Relaxed structures from a DFT study of Lu on Hf's site next to Y on Hf's site in HfO2 (P21/c)

They can include metastable forms, forms that only their symmetry keeps from distorting, and reference structures, such as a clean host or a free molecule. Many lattices were held, and may come from another functional. Learned potentials proposed many of the starting structures, and made any amorphous part.

A supercell with the defect (46 Hf, 1 Lu, 96 O and 1 Y atoms, charge -1, net moment 1 μB), relaxed in HSE06:
144
Lattice="-4.2489 10.3633 -5.2169 4.2489 10.3633 5.2169 11.0918 -5.1816 -5.2374" pbc="T T T"
Lu 7.651 5.317 -8.896
O 6.08 6.569 -7.864
O 6.569 3.783 -7.691
O 6.664 9.041 -7.716
O 8.489 11.24 -7.051
O 8.454 0.873 -7.039
O 3.335 6.029 -7.014
O 8.485 6.067 -6.94
Hf 5.089 10.139 -6.761
Hf 5.069 4.976 -6.738
Hf 7.285 2.372 -6.305
Hf 2.196 7.559 -6.304
Hf 7.289 7.55 -6.299
O 9.019 3.456 -6.059
O 9.011 -1.718 -6.048
O 3.907 3.455 -6.014
O -1.178 8.601 -6.042
O 3.919 8.635 -6.035
O 9.01 8.66 -6.015
O 10.847 1.289 -5.359
O 5.736 11.617 -5.35
O 10.766 -3.93 -5.325
O 5.731 1.259 -5.334
O 0.638 6.433 -5.333
O 5.728 6.43 -5.302
O 10.856 6.447 -5.339
O 0.629 11.636 -5.319
O 10.837 11.588 -5.349
O 6.215 3.93 -5.099
O 1.119 9.115 -5.11
O 6.209 9.113 -5.108
O 8.043 1.731 -4.419
O 2.935 6.924 -4.415
O 8.023 6.936 -4.384
O 2.935 12.094 -4.418
O 8.03 12.08 -4.436
O -2.057 12.137 -4.288
Hf 9.764 2.816 -4.166
Hf 9.737 13.158 -4.16
Hf 9.764 -2.394 -4.148
Hf 4.647 2.814 -4.131
Hf -0.456 8.002 -4.138
Hf 4.654 7.993 -4.139
Hf 9.759 7.99 -4.148
Hf 4.659 13.168 -4.149
Hf -0.292 13.256 -4.124
Hf 6.88 0.215 -3.699
Hf 11.97 0.224 -3.712
Hf 1.748 5.41 -3.7
Hf 6.873 5.404 -3.696
Hf 11.987 5.398 -3.708
Hf 1.767 10.574 -3.68
Hf 6.868 10.577 -3.701
Hf 11.97 10.582 -3.718
Hf 6.871 15.761 -3.705
O 8.593 -0.862 -3.424
O 3.473 4.323 -3.411
O 8.596 4.33 -3.44
O -1.522 9.544 -3.429
O 3.495 9.509 -3.419
O 8.591 9.507 -3.424
O 3.512 14.694 -3.425
O 8.586 14.689 -3.429
O 5.316 1.339 -2.722
O 10.421 1.338 -2.748
O 5.322 6.543 -2.721
O 10.413 6.513 -2.738
O 0.185 6.553 -2.722
O 0.242 11.735 -2.701
O 5.312 11.701 -2.74
O 10.401 11.677 -2.741
O 5.305 16.884 -2.731
O 0.603 3.946 -2.59
O 5.809 -1.341 -2.513
O 10.89 3.844 -2.521
O 5.79 3.854 -2.503
O 0.727 9.046 -2.484
O 5.795 9.038 -2.497
O 10.889 9.022 -2.518
O 0.702 14.246 -2.493
O 5.798 14.204 -2.51
O 2.515 0.762 -1.789
O 7.617 0.862 -1.812
O 7.605 6.033 -1.792
O 12.714 6.049 -1.825
O 2.501 6.064 -1.82
O 2.524 11.24 -1.801
O 7.611 11.231 -1.809
O 2.513 16.407 -1.795
Hf 4.226 -0.227 -1.537
Hf -0.924 4.985 -1.532
Hf 4.243 5.001 -1.535
Hf 9.336 4.969 -1.543
Hf -0.903 10.167 -1.53
Hf 4.23 10.154 -1.524
Hf 9.335 10.153 -1.543
Hf -0.902 15.319 -1.517
Hf 4.239 15.33 -1.533
Hf 6.457 2.377 -1.098
Hf 11.547 2.378 -1.108
Y 1.327 2.451 -1.139
Hf 1.329 7.567 -1.089
Hf 6.451 7.57 -1.088
Hf 11.556 7.559 -1.103
Hf 1.337 12.736 -1.07
Hf 6.441 12.741 -1.086
Hf 1.317 17.924 -1.079
O 8.186 3.438 -0.834
O 13.227 3.479 -0.819
O 3.056 8.648 -0.798
O 8.176 8.633 -0.828
O 3.053 13.827 -0.814
O 3.199 3.518 -0.747
O 9.982 6.436 -0.132
O 4.888 6.454 -0.107
O 4.888 11.625 -0.139
O 0.188 19.378 0.049
O 10.467 3.929 0.097
O 0.175 3.993 0.145
O 5.487 3.966 0.126
O 0.235 9.117 0.112
O 5.363 9.111 0.11
O 10.474 9.118 0.092
O 0.238 14.281 0.106
O 5.365 14.291 0.085
O 2.083 6.881 0.794
O 7.197 6.934 0.803
O 12.262 6.925 0.8
O 2.07 12.081 0.797
O 7.171 12.1 0.823
O 2.051 17.289 0.82
Hf 3.787 7.993 1.085
Hf 8.928 7.996 1.069
Hf 3.785 13.179 1.071
Hf 6.054 5.44 1.535
Hf 6.015 10.569 1.536
O 2.589 4.237 1.814
O 2.595 9.476 1.813
O 7.762 9.498 1.773
O 2.562 14.666 1.798
O 4.403 11.663 2.42
O 4.443 6.515 2.497
O 4.924 9.021 2.706
Hf 3.359 10.16 3.7
